Computed values

Crystal & Symmetry & Case & Theory & Remark & Result \\
\hline
tetragonal RbCl2 & I4/mmm, no. 139 & substitutional S impurity at the Cl site (6-fold site), 1 out of 20 & r²SCAN+rVV10 & - & calculated highest occupied to lowest unoccupied eigenvalue gap 0.213 eV \\
Sc3In2Al3N8 & R3m & Cd substituting for In (site 2 of 2), 25% Cd & DFT-PBEsol & - & calculated highest occupied to lowest unoccupied eigenvalue gap 0.000 eV \\
rhombohedral GaAl6Sb7 & R3m, no. 160 & neutral antisite Ga on the Sb sublattice (site 2 of 7), calculated in a cell of 42 atoms & mTASK & - & calculated highest occupied to lowest unoccupied eigenvalue gap 0.000 eV \\
trigonal La2SnI2 & P-3m1, no. 164 & neutral Sn monovacancy, calculated in a cell of 35 atoms & HSE06+D3(BJ) & - & calculated highest occupied to lowest unoccupied eigenvalue gap 0.000 eV \\
monoclinic AlB3P3As & Pm, no. 6 & - & DFT-PBEsol & - & calculated highest occupied to lowest unoccupied eigenvalue gap 0.077 eV \\
SnGe5Se3Te3 & Cm & neutral Se-on-Ge antisite (site 5 of 5), 36-atom cell & MS-PBEl & - & calculated highest occupied to lowest unoccupied eigenvalue gap 0.000 eV \\
monoclinic FrCuCl3 & C2/c, no. 15 & - & CAM-B3LYP & - & calculated highest occupied to lowest unoccupied eigenvalue gap 5.733 eV; maximum spin magnetic moment on a single atom 0.666 μ_B \\
monoclinic CsK11Ga12H12 & C2/m, no. 12 & intermediate pair & DFT-HSE06 & doubtful & calculated highest occupied to lowest unoccupied eigenvalue gap 0.075 eV \\
kesterite-type Cu2ZnGeTe4 & - & substitutional Ir impurity at the Cu site (site 2 of 2), 1 out of 8 & DFT-PBEsol & - & calculated highest occupied to lowest unoccupied eigenvalue gap 0.000 eV \\
orthorhombic AgPS & Pnma, no. 62 & substitutional Bi impurity at the S site, 1 out of 8 & BEEF-vdW & - & calculated highest occupied to lowest unoccupied eigenvalue gap 0.000 eV \\
orthorhombic AgC2N3 & Pnma, no. 62 & substitutional Se impurity at the C site (site 2 of 2), 1 out of 16 & DFT-HSE06 & - & calculated highest occupied to lowest unoccupied eigenvalue gap 2.163 eV \\
tetragonal Ag6SiSO8 & I4_1/amd, no. 141 & substitutional Hf impurity at the Ag site (4-fold site), 1 out of 12 & DFT-PBEsol & - & calculated highest occupied to lowest unoccupied eigenvalue gap 0.000 eV \\
rhombohedral ordered Sc0.5Al0.5N & R3m, no. 160 & neutral Sc monovacancy (site 1 of 2), calculated in a cell of 32 atoms & DD-r²SCANH & - & calculated highest occupied to lowest unoccupied eigenvalue gap 1.580 eV; total magnetic moment per cell 3 μ_B; maximum spin magnetic moment on a single atom 0.700 μ_B \\
monoclinic Sr2Ag2ZrS5 & C2/m, no. 12 & neutral antisite Zr on the Sr sublattice, calculated in a cell of 30 atoms & mBEEF & - & calculated highest occupied to lowest unoccupied eigenvalue gap 0.633 eV \\
In3PAs2 & P21 & Mg substituting for In (site 2 of 3), 1 in 12 & DFT (LDA) & - & calculated highest occupied to lowest unoccupied eigenvalue gap 0.000 eV \\
Sn5S6Se4 & Cm & P substituting for Se (site 3 of 4), 1 in 8 & rVV10 & doubtful: it relaxed to a cell whose proportions differ from the given one's by over 8% & calculated highest occupied to lowest unoccupied eigenvalue gap 0.000 eV \\
monoclinic Ba3Zn2P4 & C2/m, no. 12 & substitutional In impurity at the Zn site, 1 out of 8 & DFT-PBEsol & - & calculated highest occupied to lowest unoccupied eigenvalue gap 0.000 eV \\
triclinic MgCu2P2O8 & P1, no. 1 & - & DFT-HSE06 & - & calculated highest occupied to lowest unoccupied eigenvalue gap 3.667 eV; maximum spin magnetic moment on a single atom 0.806 μ_B \\
GaAl2PAs2 & P3m1 & S substituting for P (next to 1 Al and 3 Ga), 1 in 8 & vdW-DF2 & - & calculated highest occupied to lowest unoccupied eigenvalue gap 0.000 eV \\
triclinic SrHfV2O8 & P-1, no. 2 & neutral O monovacancy (site 2 of 3), calculated in a cell of 36 atoms & DFT-HSE06 & - & calculated highest occupied to lowest unoccupied eigenvalue gap 2.522 eV \\
tetragonal ordered InAs0.875Sb0.125 & I-42m, no. 121 & - & r²SCAN+D3(BJ) & - & calculated highest occupied to lowest unoccupied eigenvalue gap 0.096 eV \\
HfZr2S4Se2 & P3m1 & La substituting for Hf, 1 in 4 & r²SCAN+D3(BJ) & - & calculated highest occupied to lowest unoccupied eigenvalue gap 0.000 eV \\
trigonal CdZn5S4Te2 & P3m1, no. 156 & substitutional Bi impurity at the Te site (site 1 of 2), 1 out of 8 & r²SCAN+rVV10 & doubtful: the moment doesn't fit the electron count, so bands are partly filled on this k-mesh & calculated highest occupied to lowest unoccupied eigenvalue gap 0.000 eV \\
tetragonal ordered Ga0.25Al0.75As0.5Sb0.5 & P-4m2, no. 115 & neutral Sb monovacancy, calculated in a cell of 32 atoms & MS-B86bl & - & calculated highest occupied to lowest unoccupied eigenvalue gap 0.000 eV \\